First-principles data

| Crystal | Symmetry | System | Functional | ρ(300 K) [uOhm cm] |
|---|---|---|---|---|
| ScY$_4$ | No. 87 | on the lattice of La4Sc | r²SCAN | 95.5 |